Q: What does LAK on r²SCAN geometries give for an O atom (bonded to 1 Ga and 2 Zn; 2.92 Å from the defect) at interstitial H (charge -1; as H on metal; nearest metals Zn at 1.6 Å, In at 1.8 Å, Zn at 3.0 Å, Ga at 3.2 Å and In at 3.3 Å) in amorphous InGaZnO4 quenched at 270 K/ps (remark: such values missed their lab check; a learned potential made the glass; usually not the lowest form at this charge; includes a lasting rearrangement of the glass)?
A: The ¹⁷O C_Q is -4.26 MHz.